| Formula | Space group | System | Method | Remark | Result |
|---|---|---|---|---|---|
| o-HfO$_{2}$ | Pca2$_{1}$, no. 29 | nearest-neighbor Si$_{Hf}$–Zr$_{Hf}$ pair, charge +1, spin 1/2, about C1 symmetry, nucleus: O with 1 Si at 1.87 Å and 2 Hf at 2.10 to 2.23 Å, 2.22 Å from the atom with the most spin | DD-PBE0 on HSE06 geometries | the electron may be partly the host's own | ¹⁷O isotropic hyperfine coupling constant -49.8 MHz; axial component of the ¹⁷O hyperfine tensor, (A∥ − A$_{iso}$)/2 -44.5 MHz; ¹⁷O NQCC -3.36 MHz; Voronoi spin population of the atom 0.265 electrons |
| m-ZrO$_{2}$ | - | nearest-neighbor Ti$_{Zr}$–Va$_{O}$ pair, charge 0, spin 1, on the O site with 3 Zr at a mean 2.09 Å, about C1 symmetry, nucleus: O with 4 Zr at 2.10 to 2.28 Å, 4.92 Å from the atom with the most spin | PBEsol on HSE06 geometries | - | ¹⁷O isotropic hyperfine coupling constant -2.42 MHz; axial component of the ¹⁷O hyperfine tensor, (A∥ − A$_{iso}$)/2 -0.57 MHz; Voronoi spin population of the atom 0.009 electrons |
| sapphire (Al$_{2}$O$_{3}$) | - | nearest-neighbor Hf$_{Al}$–Zn$_{Al}$ pair, charge +1, spin 1/2, about C1 symmetry, nucleus: O with 4 Al at 1.86 to 1.99 Å, 2.4 Å from the atom with the most spin | PBEsol on HSE06 geometries | HSE06, which gave the structure, may spread the hole too far | ¹⁷O isotropic hyperfine coupling constant -6.87 MHz; axial component of the ¹⁷O hyperfine tensor, (A∥ − A$_{iso}$)/2 -12.0 MHz; ¹⁷O NQCC 2.42 MHz; Voronoi spin population of the atom 0.074 electrons |
| beta-Ga$_{2}$O$_{3}$ | C2/m, no. 12 | nearest-neighbor Ca$_{Ga}$–F$_{O}$ pair, charge +1, spin 1/2, on the O site with 3 Ga at a mean 1.91 Å and the Ga site with 6 O at a mean 2.00 Å, about C1 symmetry, nucleus: O with 2 Ga at 1.90 to 2.07 Å and 1 Ca at 2.31 Å, with the most spin | DD-PBE0 on HSE06 geometries | - | ¹⁷O isotropic hyperfine coupling constant -57.2 MHz; axial component of the ¹⁷O hyperfine tensor, (A∥ − A$_{iso}$)/2 -127 MHz; ¹⁷O NQCC -14.3 MHz; Voronoi spin population of the atom 0.861 electrons |
| HfSiO$_{4}$ | I4$_{1}$/amd, no. 141 | nearest-neighbor F$_{O}$–Va$_{O}$ pair, charge -2, spin 1/2, about Cs symmetry, nucleus: O with 1 Si at 1.75 Å and 2 Hf at 2.08 to 2.20 Å, 3.91 Å from the atom with the most spin, mean of 2 alike | hybrid DFT (HSE06) | - | ¹⁷O isotropic hyperfine coupling constant -22.2 MHz; axial component of the ¹⁷O hyperfine tensor, (A∥ − A$_{iso}$)/2 -1.58 MHz; Voronoi spin population of the atom 0.014 electrons; s-orbital spin population in the atom's PAW sphere 0.002 electrons; integrated p spin density inside the atomic PAW sphere 0.005 electrons |
| rock-salt MgO | - | nearest-neighbor B$_{Mg}$–Va$_{Mg}$ pair, charge 0, spin 1/2, about Cs symmetry, nucleus: O with 5 Mg at 2.13 to 2.23 Å, with the most spin | PBEsol on HSE06 geometries | HSE06, which gave the structure, may spread the hole too far | ¹⁷O isotropic hyperfine coupling constant -19.4 MHz; axial component of the ¹⁷O hyperfine tensor, (A∥ − A$_{iso}$)/2 -63.1 MHz; ¹⁷O NQCC -7.33 MHz; Voronoi spin population of the atom 0.435 electrons |
| hexagonal La2O3 | P-3m1 | Sr on La's site next to interstitial H, charge -1, spin 1/2, about Cs symmetry, nucleus: O with 3 La at 2.32 to 2.34 Å, 1 H at 2.47 Å and 1 Sr at 2.58 Å, 2.47 Å from the atom with the most spin | PBEsol on HSE06 geometries | this charge is never the stable one | ¹⁷O isotropic hyperfine coupling constant -8.08 MHz; axial component of the ¹⁷O hyperfine tensor, (A∥ − A$_{iso}$)/2 -10.8 MHz; ¹⁷O NQCC -0.81 MHz; Voronoi spin population of the atom 0.066 electrons |